{"compound": "GeSbTe3", "space_group": "R-3", "method": "HSE06+D3(BJ)", "ΔHf [eV per atom]": -0.09}
{"compound": "half-Heusler GePdZr", "space_group": "#216", "method": "r2SCAN", "calculated band gap [eV]": 0.75}
{"compound": "orthorhombic AgBaS3Y", "space_group": "#63", "method": "LDA", "remark": "without LO-TO splitting", "maximum zone-center phonon frequency (no LO-TO splitting) [cm⁻¹]": 298}
{"compound": "monoclinic NOP", "space_group": "#9", "system": "+3% biaxial strain in the (001) plane", "method": "HSE06", "unit-cell parameter a [Å]": 6.818, "b-axis lattice constant [Å]": 6.826, "cell length c [Å]": 4.656, "crystallographic density Dx [g cm⁻³]": 2.530, "nearest-neighbor distance averaged over all atoms [Å]": 1.564, "shortest center-to-vertex distance in the N coordination polyhedron [Å]": 1.550}
{"compound": "trigonal Ga2NP", "space_group": "#156", "system": "on the lattice of Ga2NAs", "method": "SOGGA11", "minimum optical phonon frequency ω_min at the Γ point (imaginary modes negative) [cm⁻¹]": 13.97}
{"compound": "tetragonal Br2Cl4K2Mn", "space_group": "#139", "system": "-1.2% biaxial strain in the (001) plane", "method": "PBEsol", "volume per atom [Å³/atom]": 25.8}
{"compound": "trigonal HgMgS2", "space_group": "#156", "method": "PET-OMAD-S (machine-learned potential)", "remark": "without LO-TO splitting", "maximum zone-center phonon frequency (no LO-TO splitting) [cm⁻¹]": 327}
{"compound": "trigonal Al3N2P", "space_group": "#156", "method": "PBEsol+D3(BJ)", "N(E) within ~0.4 eV of EF [states/eV per atom]": 0.075}
{"compound": "Nb3B2", "space_group": "P4/mbm", "system": "on the lattice of V3B2", "method": "r2SCAN", "nearest-neighbor distance averaged over all atoms [Å]": 2.048, "mean first-shell distance ⟨R⟩ for the Nb site [Å]": 2.381}
{"compound": "CaPbS2", "space_group": "C2/m", "method": "PET-OMAD-S (machine-learned potential)", "ΔHf [eV per atom]": -1.37}
{"compound": "orthorhombic MoTi", "space_group": "#74", "method": "r2SCAN", "N(E) within ~0.2 eV of EF [states/eV per atom]": 1.170, "⟨vF⟩ [10⁵ m/s]": 3.292, "directionally averaged bare plasma frequency [eV]": 5.111, "direction-averaged resistivity scaling figure of merit (ρ0λ) [10⁻¹⁶ Ω m²]": 7.714}
{"compound": "D03 triiron aluminide", "system": "-1% biaxial strain in the (001) plane", "method": "r2SCAN", "volume per atom [Å³/atom]": 12.3}